{"compound": "monoclinic HfO2", "space_group": "P21/c", "system": "F on O's site, on the 4e site with 3 Hf + 1 O neighbours at a mean 2.19 Å", "method": "DD-RSH-CAM", "distance from the F atom to its nearest neighbour, Hf (charge +1) [Å]": 2.14, "displacement of the F atom from the lattice site (charge +1) [Å]": 0.07, "distance from the F atom to its nearest neighbour, Hf (charge 0) [Å]": 2.18, "displacement of the F atom from the lattice site (charge 0) [Å]": 0.06, "distance from the F atom to its nearest neighbour, Hf (charge -1) [Å]": 2.12, "displacement of the F atom from the lattice site (charge -1) [Å]": 0.32}